compound & space group & system & method & remark & result \\
\hline
La4HfTiNb2O6N6 & P1 & - & r2SCAN & - & magnetic moment 0.00 μB per atom \\
wurtzite LiCl & - & (10$\bar{1}$0)-oriented surface & r2SCAN & - & valence band maximum below the vacuum level 7.81 eV \\
Gd$_{2}$Ge$_{2}$O$_{7}$ & P1, #1 & - & r2SCAN & the magnetic order is undecided & maximum atomic magnetic moment μ$_{max}$ 6.88 μ_B; net magnetization 0.00 T; FM stabilisation energy against the most favourable competing order -1 meV per magnetic atom \\
HfZrOs2 & Fm-3m & - & r2SCAN & - & bulk elastic modulus 228 GPa \\
TiAl$_{4}$ & I4/m, #87 & (110)-oriented surface & r2SCAN & - & surface energy per unit area 1.35 J/m^2 \\
IrGeP & Pmn2$_{1}$, #31 & temperature: 300 & HSE06 & - & κ$_{L}$ along the highest-κ$_{L}$ direction (BTE, HSE06, 300 K) 36.99 W/(m·K); Tr(κ$_{L}$)/3 of the isotope-pure crystal at room temperature from the phonon Boltzmann equation with HSE06 37.54 W/(m·K); τ$_{4ph}$⁻¹/τ$_{tot}$⁻¹ for heat-carrying phonons at room temperature (HSE06, Boltzmann equation) 3.0 %; Λ at κ$_{cum}$/κ$_{L}$ = 0.5 (HSE06 phonon BTE, 300 K) 117.6 nm; lattice contribution to the a-axis thermal conductivity at room temperature (HSE06 + BTE) 36.99 W/(m·K); lattice thermal conductivity along the b axis at room temperature from the Boltzmann transport equation with HSE06 30.69 W/(m·K) \\
Ba$_{2}$PbTiO$_{6}$ & Amm2, #38 & - & r2SCAN & - & formation enthalpy -2.64 eV per atom \\
MnAlSi & Fdd2, #43 & - & r2SCAN+rVV10 & - & mass density 4.96 g/cc; energy relative to the most stable decomposition products 64 meV per atom; crystal binding energy relative to isolated atoms 4.29 eV per atom \\
CuTiO$_{3}$ & P$\bar{1}$, #2 & gap: HSE06, wavelength: 193, thickness: 500 & r2SCAN+U with independent particles and HSE06's gap, where absorption reaches 1 per μm & by direct transitions alone, 0.20 eV above the indirect gap & E(α = 1 μm⁻¹) 3.60 eV \\
LiMn$_{3}$Ge$_{2}$Te$_{6}$ & R$\bar{3}$m, #166 & double counting: fixed, bands: r2scan, kelvin: 600 & r2SCAN+DMFT at 600 K with a fixed double counting, paramagnetic, with an assumed rate for phonons & - & dc resistivity ρ at T = 600 K (DMFT) 352 μΩ·cm; Seebeck coefficient S at T = 600 K from dynamical mean-field theory 39 μV/K \\
Ag$_{3}$Sn$_{2}$Si$_{3}$P$_{6}$ & I$\bar{4}$3m, #217 & temperature: 600, bands: hse06, carriers: holes, doping: 19 & strained cells' stresses (r2SCAN+rVV10) & - & longitudinal (P-wave) modulus fed into AMSET 134 GPa \\
ErSiS & P3m1, #156 & - & r2SCAN, for the best-conducting or the mean polarisation & above a zero of ε1 at 2.12 eV that is too damped to count & energy ħω_pl of the lowest plasma resonance (highest-conductivity or mean polarisation) 18.47 eV \\
CoSnTa$_{2}$O$_{8}$ & Cmmm, #65 & - & r2SCAN+U & - & maximum atomic magnetic moment μ$_{max}$ 2.62 μ_B; net magnetization 0.00 T; FM stabilisation energy against the most favourable competing order -4 meV per magnetic atom \\
PbBiTe4 & R-3m & temperature: 600, bands: hse06, carriers: holes, doping: 19 & AMSET without the carriers' screening of phonons (r2SCAN's bands fitted to HSE06's, with spin-orbit coupling) & - & Seebeck coefficient calculated with AMSET at 600 K and a hole concentration of 10¹⁹ cm⁻³ 105 μV/K; peak thermoelectric power factor (PF) for holes calculated with AMSET at 600 K 5.9 μW/(cm K²); maximum p-type power factor along the best axis at 600 K from AMSET 7.4 μW/(cm K²); AMSET peak σS² along the most favorable axis divided by σS² along the least favorable axis at equal p-type doping and 600 K 2.7; peak p-type ZT at 600 K with an assumed lattice thermal conductivity 0.23 \\
NdCr(BO$_{3}$)$_{2}$ & R$\bar{3}$, #148 & (10$\bar{1}$4)-oriented surface & r2SCAN & - & surface energy per unit area 0.93 J/m^2 \\
KInSb$_{4}$ & C2, #5 & - & r2SCAN+rVV10 & - & mass density 4.94 g/cc; crystal binding energy relative to isolated atoms 2.71 eV per atom \\
Sr$_{3}$Mg$_{2}$CdZn$_{3}$Sb$_{6}$ & P3m1, #156 & - & r2SCAN & - & modulus of rigidity (G) 23 GPa; elastic modulus 58 GPa \\
FeSeS & Pmn2$_{1}$, #31 & (010)-oriented surface, ISPIN = 1 & r2SCAN+rVV10 & - & surface energy per unit area 1.76 J/m^2 \\
Mg$_{7}$Si$_{2}$B$_{10}$ & Pmn2$_{1}$, #31 & - & r2SCAN & - & ħω_p (minimum over directions) 1.45 eV; maximum plasma frequency over all directions 5.70 eV; ω$_{p}$,a 5.70 eV; b-axis plasma frequency 1.45 eV; intraband plasma frequency for c-axis polarisation 3.55 eV; √⟨v_F²⟩ 5.82 10⁵ m/s \\
LuGa$_{3}$ & Pm$\bar{3}$m, #221 & - & PBEsol & - & modulus of rigidity (G) 42 GPa; elastic modulus 107 GPa \\
KBa5Ru2H12OF & P4/m & - & r2SCAN & - & magnetic moment 0.00 μB per atom \\
Lu$_{3}$Ga$_{3}$Mo$_{2}$O$_{12}$ & Ia$\bar{3}$d, #230 & - & r2SCAN+U & - & formation enthalpy -2.81 eV per atom \\
ScSbO$_{4}$ & P2/c, #13 & - & r2SCAN & - & calculated energy gap 3.62 eV \\
L10 CoPt & P4/mmm & (100) surface & r2SCAN & - & surface energy per unit area 2.20 J/m^2 \\